DFT (r2SCAN) predicts that CuLaBN (P4/nmm, tetragonal) (remark: without LO-TO splitting) has a top optical phonon of 1050 cm-1.